Computed values

compound, space group, case, functional, remark, result
TiNi5, Cmmm, -1% uniaxial strain along [001], SOGGA, -, density of electronic states g(E) within roughly 0.2 eV on either side of the Fermi level 1.039 states/eV per atom; strain energy E_s 0.593 meV per atom; uniaxial stress σ (positive in tension) -1.613 GPa
ordered HfSe0.5S0.5, Imma, -, HSE, without LO-TO splitting, maximum zone-center phonon frequency (no LO-TO splitting) 316 1/cm